Calculated properties

We ran PBEsol on C substituting for N (site 3 of 3) in TaNb4N5 (space group P-6m2) (20% C) and found that its DOS within ~0.4 eV of E$_F$ is 0.313 states/eV per atom. When NiSi (nickel monosilicide) (space group No. 59) is calculated with r²SCAN+rVV10, the DOS within ~0.4 eV of E$_F$ is 0.264 states/eV per atom. When Hf3ZrN4 (space group Pm-3m) is calculated with optB88-vdW, the DOS within ~0.4 eV of E$_F$ is 0.309 states/eV per atom. We ran r2SCAN on a neutral vacancy on the nickel sublattice (site 1 of 2) in Ni$_3$Pd$_2$PtSi$_3$ (space group No. 38) (36-site supercell) and found that its DOS within ~0.4 eV of E$_F$ is 0.239 states/eV per atom.